First-principles data

crystal, symmetry, case, functional, remark, result
AgPdZn₂, "Fm3̄m, no. 225", "Cu at the Pd position (Cu_Pd), substituted fraction x = 1/8", hybrid DFT (HSE06), -, density of electronic states g(E) within roughly 0.4 eV on either side of the Fermi level 0.249 states/eV per atom
CGe₃Si₄, "C2, no. 5", "neutral C self-interstitial (Cᵢ), 64-atom simulation cell, with respect to the elemental phases", DFT (PBEsol), -, formation energy 2.90 eV
Ag2H2F5, Immm, "(100) surface, 3.5 Å film", hybrid DFT (HSE06), doubtful: it includes the strain energy of another functional's geometry, surface energy 0.20 J m-2
LaRh₂Ti₂, "I4/mmm, no. 139", "Lu at the La position (Lu_La), substituted fraction x = 1/5", DFT (PBEsol), -, density of electronic states g(E) within roughly 0.4 eV on either side of the Fermi level 0.893 states/eV per atom
IrMo₃RuW₃, "R3, no. 146", "neutral antisite Ru on the Ir sublattice (Ru_Ir), periodic cell with 32 atoms", hybrid DFT (HSE06), -, density of electronic states g(E) within roughly 0.4 eV on either side of the Fermi level 0.777 states/eV per atom
CaPb₄S₅, "I4/m, no. 87", "Al at the Pb position (Al_Pb), substituted fraction x = 1/12", AM05, doubtful: it includes the strain energy of another functional's geometry, ΔE_sub 0.33 eV
HfN₄TiZr₂, "P3m1, no. 156", -, PET-MAD-S 1.6 (machine-learned potential), -, V/N 11.3 Å³ per atom
AgCuAl3, I4mm, -, DFT (r2SCAN), -, V/N 15.1 Å³ per atom
In₄Y₃, "R3̄, no. 148", "neutral interstitial B (Bᵢ), Y-rich limit, 28-atom supercell", DFT (r2SCAN), -, formation energy 1.21 eV
Mo₄SSe₂Te₅, "Cm, no. 8", "neutral Mo vacancy defect (Vac_Mo) (site 3 of 4), 24-atom simulation cell, with respect to the elemental phases", r2SCAN+rVV10, -, formation energy 3.69 eV
GaGeSbSe, -, "Au at the Ge position (Au_Ge) in a sheet, substituted fraction x = 1/9", DFT (PBEsol), doubtful, E_vac − E_F 4.82 eV
L12 Ir₃V, -, -, MVS, -, density of electronic states g(E) within roughly 0.4 eV on either side of the Fermi level 0.608 states/eV per atom